Computed values

1. YbRu<sub>2</sub>Ge<sub>2</sub> (space group I4/mmm), substitutional silver on the ruthenium site, 1 out of 10: PBEsol+SOC density of states within about 0.4 eV of the Fermi level 0.534 states/eV per atom
2. Au4CuInSn6 (space group R3), neutral Au vacancy (site 4 of 4), 24-atom cell: r2SCAN density of states within about 0.4 eV of the Fermi level 0.387 states/eV per atom
3. Sc<sub>12</sub>FeAl<sub>3</sub> (space group P4/mmm), substitutional zirconium on the scandium site (site 2 of 5), 1 out of 24: LDA (remark: doubtful: it includes the strain energy of another functional's geometry) substitution energy -0.07 eV
4. Rh<sub>3</sub>Sn<sub>4</sub> (100) surface (space group C2/m), 12.5 Å thick layer: SCAN+rVV10 work function 4.37 eV